First-principles data

wurtzite Al0.75Sc0.25N with Hf on 6.25% of the cation sites and compensating vacancies on 2.08% of the cation sites, (0001) film at +2% biaxial strain, one quasi-random Al32Sc12Hf3N48 cell by DFT (r2SCAN) (remark: not checked against measurements) => lattice constant a 3.342 Å, lattice constant c 4.823 Å